Computed values

| Compound | Symmetry | Case | Functional | Remark | Result | expt. |
|---|---|---|---|---|---|---|
| PbSnPAs | R3m | - | r²SCAN | doubtful: it includes the strain energy of another functional's geometry | ΔE_f 0.0 eV atom⁻¹ | - |
| CdGeO2 | Pnma | - | rev-vdW-DF2 | - | unit-cell parameter a 6.765 Å; unit cell dimension b 4.639 Å; cell parameter along the c axis 7.723 Å; theoretical density 5.949 g cm⁻³; ⟨d_NN⟩ 1.961 Å | - |
| ZrWS4 | P-3m1 | - | HSE06 | - | calculated band gap E_g 0.0 eV | - |
| AlZnEuP2 | P2/m | - | GGA-PBEsol | doubtful: it includes the strain energy of another functional's geometry | energy relative to the ordered P21/m structure -4.100 meV per atom | - |
| BN | F-43m | - | non-SCC DFTB (tight binding) | - | energy difference ΔE with respect to the wurtzite phase -18.24 meV per atom | - |
| SnSi2Ge3 | I-4m2 | - | r²SCAN | - | electron effective mass 0.10 m_0 | - |
| Ta2EuO6 | P4/mmm | (001) biaxial strain, ε_∥ = -2.4%, ε_⊥ = 0 | GGA-PBE | - | D(E) averaged from about 0.2 eV below to about 0.2 eV above E_F 0.412 states/eV per atom; DOS spin polarization near E_F 81.87 %; maximum site-projected spin moment 6.478 μ_B; ΔE vs. the undeformed cell 26.34 meV per atom; average in-plane normal stress (+ tensile, − compressive) -12.80 GPa | - |
| Zr2TiN3 | C2/m | -0.8% uniaxial strain along [010] | PET-MAD-S 1.6 (machine-learned potential) | - | average volume per atom 11 Å3/atom | - |
| beta′-RuNb | - | -2.4% strain applied along the [110] axis | GGA-PBEsol | - | unit-cell parameter a 3.009 Å; cell parameter along the c axis 3.395 Å; theoretical density 10.48 g cm⁻³; ⟨d_NN⟩ 2.692 Å; minimum first-shell coordination distance d_min of Ru 2.692 Å; largest Ru–ligand distance in the first coordination shell 3.395 Å | unstrained RuNb (β' martensite, tetragonal, P4/mmm): a = 3.11 Å (intermediate-temperature phase) |
| KSbP2 | Fd-3m | - | SevenNet-l3i5 (machine-learned potential) | - | minimum optical phonon frequency ω_min at the Γ point (imaginary modes negative) -131.5 cm⁻¹ | - |
| Sr3B2Cr3O12 | P-62m | - | r²SCAN | - | total magnetic moment per atom 0.3 μB per atom | - |
| RhCo3 | P21/m | -1.5% biaxial strain in the (100) plane | LDA | - | calculated band gap E_g 0.0 eV | - |